DFT results

With hybrid DFT (HSE06), we obtain for CuAgAl2Te4 (No. 1) a calculated band-gap energy of 0.77 eV. With hybrid DFT (HSE06), we obtain for Fe4Sb5O13 (No. 2) (remark: not the ground state) a largest local magnetic moment (spin contribution) of 4.186 μ_B. Calculations on Ba2Ag2ZrSe4S (No. 8) with MS0 yield a calculated band-gap energy of 0.42 eV. Calculations on ZrSn3S5Te3 (P3m1) (at 1.5 GPa) with HSE06+D3(BJ) yield an average DOS within approximately ±0.4 eV of the Fermi level of 0.152 states/eV per atom. With hybrid DFT (HSE06), we obtain for Ba3SrPo4 (Pm-3m) a volume per atom of 44.8 Å³ per atom. With r2SCAN+rVV10, we obtain for NiIn2SnO6 (No. 146) an electron effective mass m* of 0.23 mₑ. With hybrid DFT (HSE06), we obtain for ordered RbTe0.5Se0.5S2 (No. 1) (uniaxial strain ∥ [001]: +2.4%) an a-axis lattice constant of 6.269 angstrom, a b-axis length of 6.249 angstrom, a unit cell dimension c of 7.533 angstrom, a ρ of 3.201 g/cc, an average nearest-neighbor distance of 2.463 angstrom and a minimum first-shell distance around Te of 2.607 angstrom. Calculations on RhPd (No. 141) with optPBE-vdW yield a volume per atom of 14.8 Å³ per atom. With DFT (r2SCAN), we obtain for NbW2Mo8 (No. 12) ((010) plane strained biaxially by -2.4%, remaining dimensions unchanged) an average DOS within approximately ±0.4 eV of the Fermi level of 0.495 states/eV per atom, a total energy per atom referenced to zero strain of 39.68 meV per atom and a mean in-plane stress (negative in compression) of -17.58 GPa. With DFT (PBEsol), we obtain for lanthana (No. 164) (cell parameters taken from Pu2O3) an average nearest-neighbor distance of 2.317 angstrom and an avg. NN distance at the La site (7 neighbors) of 2.402 angstrom. Calculations on Mn4GaAlN2 (P-6m2) (on the lattice of Ti4GaAlN2) with hybrid DFT (HSE06) yield a largest local magnetic moment (spin contribution) of 3.851 μ_B. Calculations on HfCl2 (Fmm2) with HSE06+D3 yield a calculated band-gap energy of 1.41 eV. Calculations on C6H6Se6 (No. 14) with optPBE-vdW (remark: doubtful: it includes the strain energy of another functional's geometry) yield an enthalpy of formation of 0.21 eV/atom. With PET-MAD-S 1.6 (machine-learned potential), we obtain for CaAu4P2 (No. 166) a bulk modulus of 83 GPa. Calculations on K3CuS2 (No. 141) with PET-MAD-S 1.6 (machine-learned potential) (remark: without LO-TO splitting) yield a highest-frequency Γ mode without LO–TO splitting of 389 cm^-1. With HISS, we obtain for C6H12N2S4 (No. 2) (at p = 1 GPa) a calculated smallest valence-to-conduction band gap at the same k-point of 1.479 eV.